First-principles data

According to optB88-vdW//rev-vdW-DF2, the surface reaction Ti(N(CH₃)₂)2Cl₂(ads) + Al(CH₃)₃(ads) → Ti(N(CH₃)₂)2Cl(ads) + Al(CH₃)₃Cl(ads) on aluminum-terminated Al₃Ti(110) (remark: the same calculation in rev-vdW-DF2 missed its lab check; only an estimate, as no saddle converged) has a reaction barrier referenced to the separately adsorbed reactants of 0.69 eV.
At the ωB97M-V//ωB97X-D3(BJ) level, the gas-phase DI process e⁻ + AgCl(N₂) → 2e⁻ + AgCl⁺ + N₂ (remark: not checked against measurements) shows a thermodynamic threshold (T = 0 K) of 10.30 eV.
At the r2SCAN+rVV10 level, monoclinic P21/c ZrO₂ with 6.25% cation-site Ga doping and 1.56% of O sites vacant for charge compensation (epitaxial constraint: polar phase (111), biaxial strain +1%, orientation of lowest energy for this phase, 1 SQS, Zr₃₀Ga₂O₆₃) shows a unit-cell volume per cation site of 33.31 Å3 and a σ_∥ (mean in-plane stress, tensile positive) of -4.5 GPa.
At the CCSD(T)//ωB97X-D3(BJ) level, gaseous SiCl2(OSiH3) (name: dichloro(siloxo)silicon) (remark: not checked against measurements) shows an IE_v of 8.83 eV, an adiabatic IP of 7.25 eV, a vertical electron affinity (VEA) of 1.58 eV, an EA_ad of 2.67 eV and an anion VDE of 3.72 eV.
At the HSE06 ΔSCF on r2SCAN geometries level, an O atom (neighbours Zn at 1.98 Å (which has 4 O), In at 2.19 Å (6 O), In at 2.23 Å (5 O), In at 2.24 Å (6 O); 2.63 Å from the defect) at an O vacancy holding one H (charge +1; as H on metal; the missing O was bonded to 2 In and 2 Zn; nearest metals Zn at 1.9 Å, In at 2.0 Å, In at 2.4 Å, Zn at 2.5 Å and Zn at 3.8 Å) in InGaZnO₄ (amorphous) (remark: not checked against measurements; a learned potential made the glass; without the cell's charged background, about 0.2 eV higher per unit of positive charge) shows an O 1s XPS binding energy shift vs. the mean over O atoms in the defect-free film of -0.14 eV.
According to B2GP-PLYP-D3(BJ)//ωB97X-D3(BJ), the gas-phase dissociative electron attachment e⁻ + MoCl2(NMe2) → MoCl(NMe2)⁻ + Cl (remark: not checked against measurements; a ground state's spin is unsure) has a thermodynamic threshold (T = 0 K) of 3.37 eV.
At the ωB97M-V without VV10//ωB97X-D3(BJ) level, gaseous Mg(thd) (name: (2,2,6,6-tetramethyl-3,5-heptanedionato)magnesium) shows a total dipole moment of 2.43 D.
According to PBE0-D3(BJ)//ωB97X-D3(BJ), the gas-phase dissociation Ru(OAc)2 → Ru(OAc) + OAc (remark: not checked against measurements) has a BDE at 0 K of 4.43 eV.
According to HSE06-D3(BJ)//r2SCAN+rVV10, the reaction [C6H5S]* + MoCl5 → Cl* + [C6H5S]MoCl4 at a full inhibitor layer of benzenethiol (bound by PhSH + NH2* → C6H5S* + NH3; 3.4 per nm²), less one molecule per cell, on amorphous Si3N4 with 4.3 NH2 and 4.3 NH per nm² (1.16 nm² cell) (remark: not checked against measurements; its edge-sharing tetrahedra may be unusually reactive; one patch of a glass that a learned potential made; the slab has a lower form) has a ΔE_r for non-interacting reactants going to non-interacting products of 0.10 eV.
According to r2SCAN+rVV10, w-AlN:Sc with Sc at 27.1% of cation sites (cell and ions relaxed to zero stress, single Al₃₅Sc₁₃N₄₈ SQS cell) has a v_L along c at constant D of 9.26 km/s.
According to HSE06 on r2SCAN+rVV10 geometries, monolayer MoS2 on a polar monolayer of α-In2Se3 (√7×√7 on 2×2 cells, rotated by 19°, the polar layer strained to fit, the polar layer's dipole towards MoS2, which lies on its fourfold side) (remark: not checked against measurements) has a theoretical bandgap energy of 1.44 eV.
According to HSE06, V_N near the Al₂O₃/GaN(0001) interface (6.1-Å depth in GaN relative to interface 2, (0001̄) (N-polar) GaN face adjoining Al₂O₃, bonded to 4 Ga atoms) (remark: one site in one model; this method missed its lab check) has an E(+1/0) − E_V, with E_V of GaN of 3.04 eV, an energy from the +1/0 defect transition level up to the GaN CBM of 0.17 eV, a (+1/0) charge transition level above the a-Al₂O₃ VBM of 4.54 eV, an E_c − E(+1/0), amorphous Al₂O₃ of 0.90 eV, an E(0/-1) − E_V, with E_V of GaN of 3.12 eV and an energy from the 0/-1 defect transition level up to the GaN CBM of 0.09 eV.
At the r2SCAN+SOC + Boltzmann transport with a constant mean free path level, CaIr₂B₂ (Fddd) (r2SCAN-relaxed structure, a < b < c) (remark: not checked against measurements) shows a transverse ordinary magnetoresistance Δρ/ρ_0 (three-axis mean, B × mean free path = 100 T·nm) of 1.4 %, a transverse ordinary magnetoresistance Δρ/ρ_0 (three-axis mean, B × mean free path = 1000 T·nm) of 48 %, an orbital contribution to the longitudinal magnetoresistance at Bλ = 100 T nm, averaged over x, y and z of 0.59 % and an orbital contribution to the longitudinal magnetoresistance at Bλ = 1000 T nm, averaged over x, y and z of 12 %.
At the PBEsol level, rutile TiO2 with 7 Ge for Ti in 8 formula units (one quasi-random cell, stress-free, space group Immm, the ideal rutile cell's axes a ≤ b, single domain at 0 K and fixed strain) (remark: the same calculation in r2SCAN+rVV10 missed its lab check; undoped rutile TiO2 comes out much too soft) shows an average total (electronic + ionic) dielectric constant of 19.7, a static dielectric tensor component ε_aa of 22.3, a static ε_r along b of 22.3 and a static permittivity ε_c of 14.6.
At the scalar-relativistic CCSD(T) level, an isolated pair of neutral Ca and Hg atoms (lowest electronic state found, head-on collision, by centre-of-mass energy) (remark: not checked against measurements) shows a distance of closest approach r_0 at E = 1 eV of 2.570 Å, a distance of closest approach r_0 at E = 3 eV of 2.223 Å, a distance of closest approach r_0 at E = 10 eV of 1.815 Å, a distance of closest approach r_0 at E = 30 eV of 1.465 Å and a distance of closest approach r_0 at E = 100 eV of 1.135 Å.
At the r2SCAN level, a suspended (110)-oriented film, 1.09 nm in thickness, of Ir (Fm3̄m) (8-atomic-layer slab, ordered Cl adsorption on the top side at a coverage of 9.5 × 10¹⁴ atoms/cm²) (remark: magnetic here, unlike the bulk, perhaps spuriously) shows a relaxed interlayer distance between layers 1 and 2 from the top of 1.255 Å, a relaxed interlayer distance between layers 2 and 3 from the top of 1.379 Å and a relaxed interlayer distance between layers 3 and 4 from the top of 1.416 Å.